DFT results

## LaNiO4 (space group P-1)
CHGNet 0.3.0 (machine-learned potential) results
volume: 13.2 Å³ per atom

## GeSi3O8 (space group Cmmm)
PBEsol results
remark: without LO-TO splitting
highest zone-center phonon: 900 cm⁻¹

## Mn2AlPb (space group I4mm)
PBEsol results
elastic Debye temperature: 363.1 K

## Y2Sc2GaN5 (space group Immm)
r2SCAN results
calculated band gap: 0.93 eV